{"formula": "amorphous InGaZnO4 of low density (5.53 g/cm³)", "case": "O atom (neighbours Ga at 1.86 Å (which has 4 O), Zn at 1.93 Å (4 O), In at 2.05 Å (5 O)), defect-free, quenched sample 3, 1 eV broadening, energy scale calibrated to ZnO's measured peak", "xc": "r2SCAN with half a core hole", "remark": "such values missed their lab check; a learned potential made the glass", "onset of the O K-edge absorption (where the cross-section reaches 0.25 Mb) [eV]": 532.05, "centroid of the O K-edge absorption (over 528 to 548 eV) [eV]": 539.07, "peak energy of the O K-edge absorption (1st of 2 peaks) [eV]": 537.3, "peak energy of the O K-edge absorption (2nd of 2 peaks) [eV]": 543.3}